| Formula | Space group | Functional | Result |
|---|---|---|---|
| C2H8N2 | P2_1/c | r2SCAN+rVV10 shifted to the HSE06 gap | n∞ 1.60; high-frequency dielectric constant 2.57; index of refraction at 589 nm 1.62; optical birefringence (λ → ∞) 0.015; birefringence (λ = 589 nm) 0.015; Abbe value 64 |
| AlB12H12 | P-1 | r2SCAN+rVV10 shifted to the HSE06 gap | n∞ 1.98; high-frequency dielectric constant 3.90; index of refraction at 589 nm 2.17; optical birefringence (λ → ∞) 0.130; birefringence (λ = 589 nm) 0.386; photon energy at which the direct absorption coefficient reaches 1 μm⁻¹ 2.12 eV |
| ZnCdSe2 | Cm | r2SCAN+rVV10 shifted to the HSE06 gap | n∞ 2.49; high-frequency dielectric constant 6.19; index of refraction at 589 nm 2.76; optical birefringence (λ → ∞) 0.020; birefringence (λ = 589 nm) 0.058; photon energy at which the direct absorption coefficient reaches 1 μm⁻¹ 1.92 eV |
| NbSeBr3 | P2/c | r2SCAN+rVV10 shifted to the HSE06 gap | n∞ 2.46; high-frequency dielectric constant 6.06; index of refraction at 589 nm 2.75; optical birefringence (λ → ∞) 0.324; birefringence (λ = 589 nm) 0.652; photon energy at which the direct absorption coefficient reaches 1 μm⁻¹ 1.97 eV |